Calculated properties

PBEsol predicts that Nb_Sc in L12 scandium trialuminide (remark: not checked against measurements) has a change in defect formation energy at -1.5% volumetric strain under hydrostatic deformation of -56 meV, a change in defect formation energy at +1.5% volumetric strain under hydrostatic deformation of 56 meV, a formation energy shift under -2% in-plane biaxial strain on (001) of -128 meV, a formation energy shift under +2% in-plane biaxial strain on (001) of 106 meV, a formation energy change ΔE_form (uniaxial stress ∥ [100], -1% strain) of -26 meV and a formation energy change ΔE_form (uniaxial stress ∥ [100], +1% strain) of 22 meV. transition-state theory with Eckart tunneling on PW6B95-D3(BJ)//ωB97X-D3(BJ) gives the gas-phase ligand exchange Ir(C2H4)2Cp + AlH3 → IrH(C2H4)2 + AlH2Cp (remark: not checked against measurements; one step's saddle wasn't found in DFT) a log10 k_HPL at 100 °C (k in cm³/molecule/s) of -20.4, a log10 k_HPL at 200 °C (k in cm³/molecule/s) of -17.7, a log10 k_HPL at 300 °C (k in cm³/molecule/s) of -16.7 and a log10 k_HPL at 400 °C (k in cm³/molecule/s) of -16.1. ωB97M-V//ωB97X-D3(BJ) predicts that electron ionization of gaseous InCl2(NH3) with neutral loss of InCl2 to leave NH3⁺ and 2 free electrons (remark: not checked against measurements) has a 0 K thermochemical limit for the reaction of 11.02 eV. ωB97M-V/SMD//B3LYP-D4 with no outer waters predicts that the aqueous [In(C6H5N3)(H2O)5]³⁺ ion (octahedral, singlet, ligand bound by 1 ring N, protonated at ring N; ligand, in any protonation state: benzotriazole) has an intrinsic atomic orbital partial charge on indium of 1.70 e, an intrinsic atomic orbital charge on the benzotriazole ligand of 0.32 e, a mean IAO fragment charge per aquo ligand of 0.20 e and a max q_IAO(H) of 0.449 e.